the reaction SiI* + H* → HI* + Si* on Si-terminated TaSi2(10-12) precovered with 7.9 Si per nm², 1.53 nm² cell
functional: RPBE//rev-vdW-DF2
remark: the clean surface's value is doubtful
energy of the transition state less that on the clean surface, both relative to the gas: 0.15 eV